Computed values

melt-quenched amorphous InGaZnO₄ (quench rate 3 K/ps), O atom (bonded to 1 In and 3 Zn; 3.48 Å from the defect) at interstitial H (charge +1; as a hydroxyl; nearest metals Zn at 2.4 Å, In at 2.7 Å, Zn at 2.9 Å, Ga at 3.0 Å and Zn at 3.0 Å) by r2SCAN meta-GGA (remark: not checked against measurements; a learned potential made the glass; includes a lasting rearrangement of the glass; without the cell's charged background, about 0.2 eV higher per unit of positive charge; with the core hole its sign may differ) → O 1s XPS binding energy shift (initial-state approximation) referenced to the mean of all O sites in the defect-free film -0.03 eV, O 1s BE shift (initial state only, same atom, defective minus pristine) 0.08 eV